Simulation summary

| Formula | Space group | Theory | Average volume per atom [Å³ per atom] |
|---|---|---|---|
| Sc3Pb | No. 139 | PET-MAD-S 1.6 (machine-learned potential) | 23.7 |
| Tl3Pb | P63/mmc | PET-OMAD-S (machine-learned potential) | 28.9 |
| Hg3AsSe3SI | No. 186 | r2SCAN+D3(BJ) | 28.3 |
| ZnZrO3 | No. 161 | DFT-PBEsol | 11.6 |